Computed values

compound, symmetry, functional, remark, onset of direct absorption at 1 per μm [eV], calculated onset above band gap [eV], onset of direct absorption at 10 per μm [eV], direct absorption at 589 nm [per μm], efficiency of an ideal solar cell 0.5 μm thick by direct absorption [%]
Pr3SbO7, Cmcm, r2SCAN shifted to the HSE06 gap, 4f levels left out, 5.08, 0.53, 5.87, 0.00, 0.0